Within r2SCAN+rVV10, hexagonal Tm(101̄0) on a C49 ZrSi₂(021) substrate is found to have a work of separation of 3.42 J/m², a shortest distance across of 2.76 Å and a contact potential of -1.31 eV.
tetragonal SrO₂(001) on a cubic HfO₂(110) substrate was studied in r2SCAN+rVV10, where its work of separation equals 1.43 J/m², its shortest distance across equals 2.19 Å and its interface dipole equals -0.35 eV.
C2/m Ni3Sn4(001) on P63/mmc Hf(10-11) was studied in r2SCAN+rVV10, where its work of separation equals 3.31 J/m², its shortest distance across equals 2.50 Å and its contact potential equals 0.43 eV.
R-3c Al2O3(0001) on P-3m1 Ge2As2Te5(0001) was studied in r2SCAN+rVV10, where its work of separation equals 0.50 J/m², its shortest distance across equals 2.92 Å and its interface dipole equals 0.90 eV.
Within r2SCAN+rVV10, orthorhombic MoO₃(100) on a chalcopyrite CuAlTe₂(001) substrate is found to have a work of separation of 0.13 J/m², a shortest distance across of 3.13 Å and an interface dipole of 1.45 eV.
Within r2SCAN+rVV10, TiSi₂(001) (Fddd) on a tetragonal ZnSiAs₂(110) substrate (remark: this method failed a lab check: work of separation) is found to have a work of separation of 1.42 J/m².
Within r2SCAN+rVV10, P43212 ZnP2(001) on P4/n SrBr2(001) is found to have a work of separation of 0.52 J/m², a shortest distance across of 2.58 Å and an interface dipole of 0.36 eV.
Within r2SCAN+rVV10, orthorhombic RuP₂(010) on a cubic CuCl(110) substrate is found to have a work of separation of 1.40 J/m², a shortest distance across of 2.16 Å and an interface dipole of 0.29 eV.